one-shot HSE06 on r2SCAN+rVV10 orbitals and geometries predicts that an unsupported 4-cation-layer Hf0.5Zr0.5O2 (110) slab cleaved from the centrosymmetric orthorhombic Pbcn phase (5.0 x 5.7 x 5.2 Å reference cell for hkl, interleaved Hf and Zr planes, top and bottom surfaces each with 2 H2O adsorbed per 39 Å² cell) (remark: not checked against measurements; sensitive to the arrangement of H; the k-mesh can miss a band edge) has an electron affinity (from the bulk band edge, mean of both faces) of 1.75 eV.